We ran r2SCAN on Cd3Zn2Se2Te3 in R3m (+0.75% biaxial strain in the (0001) plane) and found that its E_strain is 0.927 meV per atom and its average of the two in-plane principal stresses (tension taken as positive) is 0.652 GPa.

When PtAg3 in Pm-3m (uniaxial strain ∥ [111]: +3%) is calculated with HSE06, the V/N is 17.1 Å3/atom.

We ran PET-OMAD-S+D3(BJ) (machine-learned potential) on KSbS2 in P-3m1 and found that its V/N is 24.5 Å3/atom.

We ran PBEsol on Zr4PdPtSi4 in C2/m and found that its density of states N(E) averaged over approximately EF ± 0.4 eV is 0.571 states/eV per atom, its isotropic shear modulus μ (Hill approximation) is 101.9 GPa, its Young's modulus (Voigt–Reuss–Hill average) is 255.1 GPa, its frequency of the highest optical mode at Γ in the computed cell is 452.8 cm-1, its ΔE_mix vs. Immm Zr2PtSi2 and Immm Zr2PdSi2 is -1.277 meV per atom and its Poisson's ratio (Voigt–Reuss–Hill average) is 0.252.

When N2S3O in Cc (P = 4 GPa) is calculated with MACE-MPA-0+D3(BJ) (machine-learned potential) (remark: doubtful: it relaxed to a cell whose proportions differ from the given one's by over 8%), the lowest ω_opt(Γ) (< 0 if imaginary) is 15.93 cm-1.

We ran HSE06 on SrLa in P-3m1 and found that its density of states N(E) averaged over approximately EF ± 0.2 eV is 1.104 states/eV per atom, its isotropic shear modulus μ (Hill approximation) is 7.61 GPa, its Young's modulus (Voigt–Reuss–Hill average) is 19.96 GPa, its c11 is 30.65 GPa, its c12 is 17.13 GPa and its c13 is 5.88 GPa.

When Sr4SeS3 in Pm-3m is calculated with r2SCAN, the V/N is 28.5 Å3/atom.

When Rb4PdPtH4 in Cmmm is calculated with r2SCAN+SOC, the formation energy from the elements is -0.31 eV/atom.